- ScGe₂InSeS₄ in Cm: r2SCAN (remark: without LO-TO splitting) ω_max(Γ) 298 cm-1
- TiHf₂Se₄Te₂ in P3m1, +6.75% shear, axes [112̄0] and [0001]: rVV10 (remark: without LO-TO splitting) ω_max(Γ) 265 cm-1
- AlPdNb in P6₃/mmc: SevenNet-0 (machine-learned potential) (remark: without LO-TO splitting) ω_max(Γ) 292 cm-1
- Na2Ag2Al in Immm: PBEsol (remark: without LO-TO splitting) ω_max(Γ) 305 cm-1
- AlWTi₂ in P4/mmm: PET-OMat-S (machine-learned potential) (remark: without LO-TO splitting) ω_max(Γ) 300 cm-1
- TlKI₂ in R3m: PET-OMat-S (machine-learned potential) (remark: without LO-TO splitting) ω_max(Γ) 101 cm-1
- wurtzite cadmium selenide in P6₃mc, +0.8% isotropic strain within the (112̄0) plane: PBEsol (remark: without LO-TO splitting) ω_max(Γ) 182 cm-1
- Hg₄S₃Te in Amm2: LDA (remark: without LO-TO splitting) ω_max(Γ) 274 cm-1
- FeCo2PtN in P4/mmm: r2SCAN (remark: without LO-TO splitting) ω_max(Γ) 658 cm-1
- TaGaBa₂O₆ in Fm3̄m: PBEsol (remark: without LO-TO splitting) ω_max(Γ) 787 cm-1
- ZrTa2C in Cmmm, +1% biaxial strain in the (001) plane: r2SCAN (remark: without LO-TO splitting) ω_max(Γ) 734 cm-1
- InPd₅ in P4/mmm: PBEsol (remark: without LO-TO splitting) ω_max(Γ) 198 cm-1
- AgSrSi in P6₃/mmc: PBEsol (remark: without LO-TO splitting) ω_max(Γ) 288 cm-1
- ScBaS₂F in P4/mmm: PBEsol (remark: without LO-TO splitting) ω_max(Γ) 398 cm-1
- NbHf₃N₄ in I4/mmm: PET-OMAD-S (machine-learned potential) (remark: without LO-TO splitting) ω_max(Γ) 557 cm-1
- Ni2AuIn2 in P3m1: PBEsol (remark: without LO-TO splitting) ω_max(Γ) 236 cm-1
- Be2Si2P3Sb in C2: PBEsol (remark: without LO-TO splitting) ω_max(Γ) 592 cm-1
- Heusler TiNi2Ga in Fm-3m: N12 (remark: without LO-TO splitting) ω_max(Γ) 241 cm-1
- CuPdPtHf in I4̄m2: HSE06 (remark: without LO-TO splitting) ω_max(Γ) 183 cm-1
- RuLaP in P4/nmm: PBEsol (remark: without LO-TO splitting) ω_max(Γ) 356 cm-1
- D03 triiron silicide, uniaxial strain ∥ [110]: -3.6%, transverse dimensions constant: HSE06 (remark: doubtful; without LO-TO splitting) ω_max(Γ) 356 cm-1
- MoTiSi₂C₄ in P3m1, external pressure of 4 GPa: PBEsol (remark: without LO-TO splitting) ω_max(Γ) 778 cm-1
- AgNi₂Fe in R3̄m: PBEsol (remark: without LO-TO splitting) ω_max(Γ) 305 cm-1
- ZnMg₃Si₂O₈ in R3̄m: rigid-ion Morse (force field) (remark: without LO-TO splitting) ω_max(Γ) 883 cm-1